Simulation summary

4H-silicon carbide, zinc-on-silicon substitution, Si_h site, net magnetic moment 3 μB when the charge is +1 and 2 μB when it is 0
functional: HISS
remark: the spin is unsure; such values missed their lab check
vertical luminescence energy for conduction-band electron capture, initial defect charge +1: 2.85 eV
vertical absorption energy for exciting an electron from the defect at charge 0 to the conduction band: 3.66 eV
vertical optical transition energy for hole ionization at q = +1: 0.83 eV

alpha-gallium nitride, defect pair of a sulfur-on-nitrogen substitution and a nitrogen vacancy, total magnetic moment 0 μB for q = +2 and 1 μB for q = +1
functional: DD-r²SCAN
remark: the pair isn't bound at some charges; such values missed their lab check
vertical luminescence energy for conduction-band electron capture, initial defect charge +2: 0.36 eV
vertical absorption energy for exciting an electron from the defect at charge +1 to the conduction band: 1.90 eV
classical (Franck-Condon) emission energy for radiative hole capture at charge +1: 1.79 eV
vertical optical transition energy for hole ionization at q = +2: 3.33 eV

baddeleyite-type hafnium oxide, defect pair of a barium-on-hafnium substitution and a tantalum-on-hafnium substitution, total spin moment of 1 μB in the 0 charge state and 0 μB in the -1 charge state, with a metastable structure in the -1 charge state
functional: HISS
remark: one charge is never the lowest (negative U); the host also self-traps holes; such values missed their lab check
classical (Franck-Condon) emission energy for radiative hole capture at charge -1: 0.46 eV
vertical optical transition energy for hole ionization at q = 0: 3.65 eV

α-Al2O3 in R-3c, C on O's site, net spin 1 μB at charge +5 and 0 μB at charge +4, in a metastable form at charge +4
functional: DD-r²SCAN
remark: it has rearranged away from the named sites; one charge is never the lowest (negative U); the same atoms are lower as another defect; an unsure charge correction; such values missed their lab check
vertical luminescence energy for conduction-band electron capture, initial defect charge +5: 5.81 eV
vertical optical transition energy for hole ionization at q = +5: 4.34 eV

diamond cubic silicon in Fd-3m, #227, defect pair of a substitutional sulfur impurity and oxygen in an interstitial position, total spin moment of 1 μB in the +1 charge state and 0 μB in the 0 charge state, with a metastable structure in the 0 charge state
functional: DFT-r2SCAN
remark: such energies were too low in their lab check
vertical luminescence energy for conduction-band electron capture, initial defect charge +1: 0.07 eV
vertical absorption energy for exciting an electron from the defect at charge 0 to the conduction band: 0.17 eV
classical (Franck-Condon) emission energy for radiative hole capture at charge 0: 0.60 eV
vertical optical transition energy for hole ionization at q = +1: 0.71 eV

wurtzite AlN in P63mc, W on Al's site, net spin 1 μB at charge +2 and 2 μB at charge +1
functional: HISS
remark: such values missed their lab check
vertical luminescence energy for conduction-band electron capture, initial defect charge +2: 3.15 eV
vertical absorption energy for exciting an electron from the defect at charge +1 to the conduction band: 4.89 eV
classical (Franck-Condon) emission energy for radiative hole capture at charge +1: 1.73 eV
vertical optical transition energy for hole ionization at q = +2: 3.47 eV

β-gallium oxide in C2/m, #12, lead-on-gallium substitution, Ga site type: 6 × O at mean 2.00 Å, spin polarization 1 μB at q = 0 and 0 μB at q = -1
functional: DD-r²SCAN
remark: one charge is never the lowest (negative U); the host also self-traps holes; such values missed their lab check
classical (Franck-Condon) emission energy for radiative hole capture at charge -1: 2.87 eV
vertical optical transition energy for hole ionization at q = 0: 5.16 eV

m-zirconia, magnesium-on-zirconium substitution, total magnetic moment 1 μB for q = -1 and 0 μB for q = -2
functional: DFT-r2SCAN
remark: one charge is never the lowest (negative U); such energies were too low in their lab check
vertical luminescence energy for conduction-band electron capture, initial defect charge -1: 2.70 eV